Calculated properties

rearranged configuration of clean monoclinic ZrO2(001) after HF adsorption at 2.8 molecules/nm², 1.07 nm² cell by r²SCAN+rVV10 (remark: a rebuilt layer, which a real surface needn't reach) => ⟨q_Bader⟩, added H, CN_O = 1 0.61 e, mean bonded H-O interatomic distance, added H attached to 1 O 0.975 Å
wurtzite AlN (P63mc), Ga on Al's site next to Hf on Al's site, charge 0, spin 1/2, about C1 symmetry, nucleus: Al with 4 N at 1.87 to 1.90 Å, 5.34 Å from the atom with the most spin by r²SCAN on HSE06 geometries => ²⁷Al quadrupolar coupling constant 2.26 MHz, net spin within the atom's Voronoi cell 0.008 electrons
first reaction intermediate in the hydrolytic scission of the Si–O linkage of Si(OH)2F–OSi(OH)3 (modelling SiO2) by H2O in water, 4 further explicit waters, in pure water, associative path; at this point: adduct by ωB97M-V/SMD//B3LYP-D4 => bond order (Wiberg) of the Si–O linkage to the departing fragment 0.67, IAO partial charge of the central Si 1.93 e, charge of the departing O atom in the intrinsic atomic orbital basis -1.03 e
the reaction H2O* → OH* + H* on Rh(111) precovered with 1.9 (MeCp) per nm², 1.57 nm² cell by optB88-vdW//rev-vdW-DF2 (remark: the same calculation in rev-vdW-DF2 missed its lab check on clean surfaces' barriers) => energy barrier for the surface reaction from the adsorbed initial state 0.80 eV, reverse reaction barrier with respect to separately adsorbed products 0.84 eV, ETS relative to the gas-phase reactant 0.34 eV
wurtzite AlN with Ca on 8.33% of the cation sites and Ti on 8.33% of the cation sites, (0001) film at +3% biaxial strain, one quasi-random Al40Ca4Ti4N48 cell, lowest unconstrained path found for polarization reversal in 48 formula units by r²SCAN+rVV10 => volume per cation at the transition state 22.83 Å3, transition-state c/a ratio 1.500, calculated band-gap energy (at the transition state) 1.93 eV
amorphous-phase Y2O3, reaction Y-O + H2 → Y-H + H-O of one molecule with one Y-O bond, at one 2.28 Å bond picked for a low product, with the attacked Y bonded to 6 O, and the leaving O to 4 Y at angles of 89°, 100° and 134° to the bond by r²SCAN+rVV10 (remark: barely checked against measurements; a learned potential made the glass; other bonds change too; probably about 0.2 eV too low, to judge by coupled cluster on molecules; the search is unsure in glasses with a metal; the attacked bond doesn't fully break) => ETS (vs. free gas + empty glass) 0.56 eV, activation barrier ΔE‡ referenced to the molecule's most stable precursor state at the bond 0.32 eV
zircon-type HfSiO4, complex formed by Hf-site La and Si-site P, charge 0, C2v symmetry by PBEsol at r²SCAN's lattice => average distance between the defect P atom and 4 neighboring O atoms 1.543 Å
amorphous indium-zinc oxide (1:5 In:Zn), Zn atom (bonded to 5 O; 3.54 Å from the defect) at interstitial H (charge -1; as a hydroxyl; nearest metals Zn at 2.3 Å, Zn at 2.5 Å, Zn at 2.5 Å, Zn at 2.5 Å and In at 2.8 Å) by r²SCAN (remark: such values missed their lab check; a learned potential made the glass; it may ionize in a larger cell; metals trap two of the electrons, and in HSE06 such forms are almost never as stable as charge +1; includes a lasting rearrangement of the glass) => ⁶⁷Zn C_Q 11.7 MHz, electric field gradient asymmetry parameter 0.57
amorphous In-Zn oxide (In:Zn = 2:1), In atom (with a share of the trapped electrons; neighbours O at 2.08, 2.10, 2.17 and 2.27 Å; nearest metal In at 2.77 Å; 3.09 Å from the defect) at interstitial H (charge -1; as a hydroxyl; nearest metals Zn at 2.4 Å, Zn at 2.5 Å, In at 2.7 Å, In at 2.8 Å and In at 3.0 Å) by r²SCAN (remark: not checked against measurements; a learned potential made the glass; metals trap two of the electrons, and in HSE06 such forms are almost never as stable as charge +1; includes a lasting rearrangement of the glass; without the cell's charged background, about 0.2 eV higher per unit of positive charge; with the core hole its sign may differ) => initial-state In 1s core-level binding energy shift relative to the In average in the defect-free film 0.09 eV, In 1s binding energy shift without final-state effects, relative to the same atom in the absence of the defect 0.66 eV
rearranged form of amorphous Si3N4 with NH2 and NH, recoil ejection of N from the surface, kick along the outward normal to the N atom, which has 3 N-Si bonds to the surface and lies 2.80 Å below the highest atom, 1.16 nm² cell at 0 K by r²SCAN molecular dynamics (remark: not checked against measurements; a learned potential made the glass) => threshold recoil energy Eth 11.5 eV, threshold recoil energy as a multiple of the removal energy without relaxation 1.18
amorphous indium-gallium oxide (2:1 In:Ga), O atom (neighbours In at 2.08 Å (which has 5 O), In at 2.10 Å (6 O), In at 2.24 Å (6 O); 2.49 Å from the defect) at an O vacancy (charge 0; the missing O was bonded to 4 In; nearest metals In at 1.9 Å, In at 2.1 Å, In at 2.2 Å, In at 2.6 Å and In at 3.6 Å) by r²SCAN with a full core hole (remark: such values missed their lab check; a learned potential made the glass; it may ionize in a larger cell) => ΔE_onset (O K-edge XAS, relative to the same atom without the defect) -0.01 eV, O K-edge XANES centroid shift (same atom, with defect minus without) 0.02 eV
cubic C (Fd-3m), complex formed by substitutional Mg and substitutional Sn, charge +2, spin 1, about C3v symmetry, nucleus: C with 4 C at 1.53 to 1.55 Å, 2.37 Å from the atom with the most spin, mean of 3 alike by r²SCAN on HSE06 geometries (remark: probably depends on the cell's size) => net spin within the atom's Voronoi cell 0.022 electrons
HfZrO4 (hafnium zirconium oxide) (Cmmm), Zr-site Sc by DD-RSH-CAM => nearest-neighbor Sc-O distance (charge state +1) 1.99 Å, displacement of Sc from the lattice site in charge state +1 0.29 Å, nearest-neighbor Sc-O distance (charge state 0) 2.03 Å, displacement of Sc from the lattice site in charge state 0 0.14 Å, nearest-neighbor Sc-O distance (charge state -1) 2.12 Å, displacement of Sc from the lattice site in charge state -1 0.00 Å
O-vacancy defect near the interface between HfO2 and GaN(0001), 0.8 Å into the amorphous HfO2 from interface 1, the Ga face, (0001), of GaN against HfO2 by HSE (remark: one site in one model; one charge is only metastable; includes a wider rearrangement of the stack; this method missed its lab check) => 0/-1 CTL relative to the GaN VBM 4.39 eV, 0/-2 CTL relative to the GaN VBM 4.31 eV
one Li atom on free-standing monolayer h-BN with a single B vacancy, at 4% biaxial tension by rev-vdW-DF2 on r²SCAN+rVV10 geometries (remark: not checked against measurements; leaving the opening costs more) => penetration barrier through the sheet from the landing site 0.93 eV
thermal ALD of Mo5Si3 on Si-terminated Mo5Si3(110) using MoH2Cp2 and SiH3CH3 dosed in that order, doses: 10 Pa for 2 s then 100 Pa for 10 s, with 5 s purges by a mean-field microkinetic model on r²SCAN+rVV10//rev-vdW-DF2 (worse than guessing on published processes) (remark: this model missed its lab check; the model has no sink for the precursor's carbon, so any that stays limits growth; no growth of Mo5Si3, with solid SiC favoured; that may be false, as this functional puts deposition too far uphill) => net Mo GPC at 400 °C 0.00 atoms/nm², net Si GPC at 400 °C 0.00 atoms/nm²
Al(C2H5)3 adsorbed on Al-terminated γ-TiAl(110) precovered with 17.5 F per nm², 1.37 nm² cell by RPBE//rev-vdW-DF2 (remark: the same calculation in rev-vdW-DF2 missed its lab check on clean surfaces; the surface itself rearranges; the layer has a lower arrangement that the search missed; the search may have missed a lower arrangement of the layer; may include a further rebuilding of the surface) => binding energy to the surface (negative if bound) -0.11 eV
bare Ru(0001), band of the C-H stretch of CH3 bonded to N (the highest in wavenumber of 7 such; 2 modes per cell) at the reacting site after the step Ta(NMe2)5 → Ta(NMe2)4* + NMe2*, 1.0 nm² cell by GGA-PBEsol (remark: such values missed their lab check in r2SCAN+rVV10; another conformer than in r2SCAN+rVV10; the product may have lower forms) => ω_harm (intensity-weighted mean) 3032 cm-1
gaseous SnF, name: tin monofluoride by binary-encounter-Bethe (BEB) theory on G0W0 levels//ωB97X-D3(BJ) (remark: this method missed its lab check) => maximum total electron ionization cross section σ_max 5.46 Å²
surface reaction TaI5* → TaI4* + I* on silicon-terminated TaSi2(10-12) precovered with 3.9 N(CH3)2/nm², 1.53 nm² cell by harmonic transition-state theory on optB88-vdW//rev-vdW-DF2 (remark: the same calculation in rev-vdW-DF2 missed its lab check on clean surfaces' barriers; the surface itself rearranges; may be too fast, as any rise to the separated fragments isn't counted) => base-10 logarithm of the reaction probability per incident gas molecule at 300 °C, if not blocked by the layer -0.4
(101) surface of α-cristobalite SiO2 with 4.9 Q³ silanols/nm², band of the O-H stretch of weakly hydrogen-bonded OH bonded to Si (the higher in wavenumber of 2 such; one mode per cell) at the reacting site after the step O-SiMe3* + MoO2Cl2 → O-MoO2Cl* + SiMe3Cl (earlier: SiMe3(NMe2) binds at O-H and loses NMe2 as HNMe2), 1.6 nm² cell by r²SCAN+rVV10 (remark: the product may have lower forms) => average length of the bonds undergoing the stretching vibration 0.963 Å, bond-projected interatomic force constant in Cartesian coordinates 49.3 eV/Å², H···O hydrogen bond distance 2.46 Å
amorphous Al2O3 with an OH coverage of 7.2 nm⁻², etch step *Al + *OH + HI(g) → *Al-I + H2O(g) (HI turning OH into H2O), 1.11 nm² cell by r²SCAN+rVV10 (remark: one patch of a glass that a learned potential made; the surface is metastable, as it has a lower form) => ZPE correction to E_ads before reaction 0.05 eV
baddeleyite-type HfO2, complex formed by Hf-site Nb and O-site S, charge 0, spin 1/2, on the O site with 3 Hf at a mean 2.08 Å, about C1 symmetry, nucleus: Hf with 6 O at 2.04 to 2.34 Å and 1 S at 2.38 Å, 4.41 Å from the atom with the most spin by PBEsol on HSE06 geometries => net spin within the atom's Voronoi cell 0.010 electrons
amorphous indium-gallium oxide (1:1 In:Ga), In atom (with a share of the trapped electrons; neighbours O at 2.11, 2.15, 2.15, 2.26 and 2.47 Å; nearest metal Ga at 3.06 Å; 2.13 Å from the defect) at an O vacancy (charge 0; the missing O was bonded to 3 In and 1 Ga; nearest metals Ga at 1.6 Å, In at 2.1 Å, In at 2.3 Å, In at 2.6 Å and In at 3.2 Å) by HSE06 ΔSCF on r²SCAN geometries (remark: not checked against measurements; a learned potential made the glass) => In 3d core-level shift (CLS) from the mean In binding energy in the pristine film -0.38 eV